At the HSE06 on r²SCAN geometries level, Mn-doped Si3Ge (P-4m2, 6.25% of Ge sites substituted, 7.5×10²⁰ cm⁻³) (ordered alloy, periodically repeated neutral dopants, lattice constants fixed at the undoped r2SCAN values, no SOC) (remark: not checked against measurements; unreliable, as the coarse k-mesh may polarize the carriers falsely; its carriers are neither clearly free nor bound) shows a conduction band edge spin splitting (minority minus majority) of -0.105 eV.